Simulation summary

compound  symmetry  system  functional  remark  result
Ba2SrCa  Cmmm  -  LDA  -  near-Fermi-level density of states (DOS, window half-width ≈ 0.2 eV) 1.117 states/eV per atom
orthorhombic Ga3 Ti1 V2  Cmmm  +1.2% [010] uniaxial strain  r2SCAN+SOC  -  near-Fermi-level density of states (DOS, window half-width ≈ 0.2 eV) 0.484 states/eV per atom; energy relative to the unstrained structure 0.678 meV atom⁻¹; σ (uniaxial, tension positive) 1.364 GPa
cubic Co1 Ge1 Mn2  F-43m  -  HISS  doubtful: the run may have ended in a false, metastable or unconverged electronic or spin state  near-Fermi-level density of states (DOS, window half-width ≈ 0.2 eV) 0.284 states/eV per atom; spin polarization near the Fermi level -13.63 %; maximum atom-resolved spin moment 4.048 Bohr magnetons
hexagonal As1 Au1 Ca1  P-6m2  +4.5% [1-100] uniaxial strain  optB88-vdW  -  near-Fermi-level density of states (DOS, window half-width ≈ 0.2 eV) 0.262 states/eV per atom; average band velocity magnitude at E_F 4.099 10⁵ m/s; energy relative to the unstrained structure 8.928 meV atom⁻¹; σ (uniaxial, tension positive) 2.636 GPa
ZrTiGe  P-62m  -  r2SCAN  -  near-Fermi-level density of states (DOS, window half-width ≈ 0.2 eV) 0.572 states/eV per atom
orthorhombic ordered TiTa0.5Nb1.5  Cmmm  fixed Ti2TaMo3 cell  r2SCAN  -  near-Fermi-level density of states (DOS, window half-width ≈ 0.2 eV) 1.583 states/eV per atom
trigonal ordered Mg0.5Hg0.5MoN2  P-3m1  -  WC  -  near-Fermi-level density of states (DOS, window half-width ≈ 0.2 eV) 0.383 states/eV per atom
FeCuN  P4/nmm  at 4 GPa  PBEsol  -  near-Fermi-level density of states (DOS, window half-width ≈ 0.2 eV) 0.792 states/eV per atom; spin polarization near the Fermi level -47.05 %; maximum atom-resolved spin moment 1.716 Bohr magnetons
cubic Co3 Si1  Pm-3m  biaxially strained by +0.75% in the (111) plane  HISS  -  near-Fermi-level density of states (DOS, window half-width ≈ 0.2 eV) 0.148 states/eV per atom; spin polarization near the Fermi level 74.03 %; maximum atom-resolved spin moment 1.724 Bohr magnetons; energy relative to the unstrained structure 1.523 meV atom⁻¹; avg. in-plane stress (+ = tension) 2.776 GPa
tetragonal B1 Ba1 P1 Ru2  I4mm  -  HISS  -  near-Fermi-level density of states (DOS, window half-width ≈ 0.2 eV) 0.078 states/eV per atom
monoclinic B1 Ga3 N1 Sb3  Cm  -  r2SCAN  -  near-Fermi-level density of states (DOS, window half-width ≈ 0.2 eV) 0.214 states/eV per atom
PrNiO3  R-3c  -  PBEsol+U  doubtful: the run may have ended in a false, metastable or unconverged electronic or spin state  near-Fermi-level density of states (DOS, window half-width ≈ 0.2 eV) 0.894 states/eV per atom; maximum atom-resolved spin moment 1.673 Bohr magnetons
cubic ordered Hf0.5Zr0.5Mn2  F-43m  -  TM  -  near-Fermi-level density of states (DOS, window half-width ≈ 0.2 eV) 0.916 states/eV per atom; spin polarization near the Fermi level 40.59 %; maximum atom-resolved spin moment 0.915 Bohr magnetons
tetragonal Ga2 La1 Sb1  P4/mmm  -  MS-B86bl  -  near-Fermi-level density of states (DOS, window half-width ≈ 0.2 eV) 0.407 states/eV per atom
trigonal Bi2 S6 Sr1  P-31m  +2% [1-100] uniaxial strain  LDA (VWN)  -  near-Fermi-level density of states (DOS, window half-width ≈ 0.2 eV) 0.402 states/eV per atom
gamma-TiAl  P4/mmm  +2.4% shear strain between [001] and [110]  SCAN  -  near-Fermi-level density of states (DOS, window half-width ≈ 0.2 eV) 0.780 states/eV per atom; average band velocity magnitude at E_F 4.094 10⁵ m/s; energy relative to the unstrained structure 3.749 meV atom⁻¹; shear stress component 3.162 GPa
Ba2MnZn2As2O2  I4/mmm  -  TM  -  near-Fermi-level density of states (DOS, window half-width ≈ 0.2 eV) 0.168 states/eV per atom; spin polarization near the Fermi level -45.24 %; maximum atom-resolved spin moment 4.267 Bohr magnetons
trigonal Pt1 Se6 Sn1 Ti1  P3m1  biaxially strained by +3.6% in the (0001) plane  optB88-vdW  -  near-Fermi-level density of states (DOS, window half-width ≈ 0.2 eV) 0.363 states/eV per atom; energy relative to the unstrained structure 22.75 meV atom⁻¹; avg. in-plane stress (+ = tension) 4.117 GPa
rhombohedral ordered CdS0.5Te0.5  R-3m  at 2 GPa  TASK  -  near-Fermi-level density of states (DOS, window half-width ≈ 0.2 eV) 0.148 states/eV per atom
trigonal Mn1 Te4 Ti1  P-3m1  [11-20], [0001] shear strain component = +0.75%  r2SCAN+rVV10  -  near-Fermi-level density of states (DOS, window half-width ≈ 0.2 eV) 0.489 states/eV per atom; spin polarization near the Fermi level 53.42 %; maximum atom-resolved spin moment 3.620 Bohr magnetons; energy relative to the unstrained structure 0.050 meV atom⁻¹; shear stress component 0.083 GPa
tetragonal Al7 Rh1  P4/mmm  -  HSE06  -  near-Fermi-level density of states (DOS, window half-width ≈ 0.2 eV) 0.292 states/eV per atom
antiperovskite Gd3AlC  -  biaxially strained by -3.6% in the (001) plane  PBEsol+U  -  near-Fermi-level density of states (DOS, window half-width ≈ 0.2 eV) 0.559 states/eV per atom; spin polarization near the Fermi level -20.20 %; maximum atom-resolved spin moment 6.919 Bohr magnetons; energy relative to the unstrained structure 37.39 meV atom⁻¹; avg. in-plane stress (+ = tension) -7.435 GPa
cubic Cr4 Nb1 Sc1  F-43m  -  PBEsol  -  near-Fermi-level density of states (DOS, window half-width ≈ 0.2 eV) 0.558 states/eV per atom; G_H 71.60 GPa; E_VRH 192.4 GPa; elastic tensor component C11 289.6 GPa; elastic tensor component C12 162.3 GPa; elastic tensor component C44 77.46 GPa
trigonal Cu2 O2 Pb1 Se2 Sr1  P3m1  fixed SrPbCu2O2S2 cell  r2SCAN  -  near-Fermi-level density of states (DOS, window half-width ≈ 0.2 eV) 0.697 states/eV per atom
trigonal C1 Si1 Sn2  P3m1  -1% [0001] uniaxial strain  PBEsol  -  near-Fermi-level density of states (DOS, window half-width ≈ 0.2 eV) 0.193 states/eV per atom; energy relative to the unstrained structure 1.080 meV atom⁻¹; σ (uniaxial, tension positive) -1.669 GPa
rhombohedral Cu2 La1 Si1  R-3m  -  rSCAN  -  near-Fermi-level density of states (DOS, window half-width ≈ 0.2 eV) 0.566 states/eV per atom; average band velocity magnitude at E_F 4.904 10⁵ m/s
MgPd2In  Fm-3m  -  LAK  -  near-Fermi-level density of states (DOS, window half-width ≈ 0.2 eV) 0.372 states/eV per atom; average band velocity magnitude at E_F 9.956 10⁵ m/s
cubic Ag1 Bi1 Sn1  F-43m  -  TM  -  near-Fermi-level density of states (DOS, window half-width ≈ 0.2 eV) 0.343 states/eV per atom; average band velocity magnitude at E_F 6.045 10⁵ m/s
tetragonal Co1 Mo1 Pt2  P4/mmm  -  OFR2  -  near-Fermi-level density of states (DOS, window half-width ≈ 0.2 eV) 0.772 states/eV per atom; average band velocity magnitude at E_F 3.961 10⁵ m/s; spin polarization near the Fermi level -43.27 %; maximum atom-resolved spin moment 1.998 Bohr magnetons
hexagonal Hf4 In1 N2 Pt1  P-6m2  -  BEEF-vdW  -  near-Fermi-level density of states (DOS, window half-width ≈ 0.2 eV) 0.516 states/eV per atom
monoclinic C1 N2 Nb2 Ta1  Cm  -  HSE06  -  near-Fermi-level density of states (DOS, window half-width ≈ 0.2 eV) 0.383 states/eV per atom
rhombohedral Li1 S2 Sm1  R-3m  -  LDA+U  -  near-Fermi-level density of states (DOS, window half-width ≈ 0.2 eV) 0.968 states/eV per atom; average band velocity magnitude at E_F 1.465 10⁵ m/s; spin polarization near the Fermi level 83.74 %; maximum atom-resolved spin moment 5.276 Bohr magnetons